pristine Ru(0001), surface Ru atom (bonded to H and 9 Ru, and to C of the adsorbate; level with the adsorbate-free surface's top heavy atom; one of 2 alike) beside intact adsorbed NiCp2, adsorbed at a surface density of 0.99 × 10¹⁴ per cm²; RPBE ΔSCF on r2SCAN+rVV10 geometries (remark: its lab check passed, but had no case like this; partly dissociated, with a bond stretched by over 18%); binding energy of the Ru 3d5/2 photoemission line (zero at the Fermi level, calibrated using one measured line) 279.72 eV; Ru 3d5/2 binding energy shift relative to the substrate peak -0.27 eV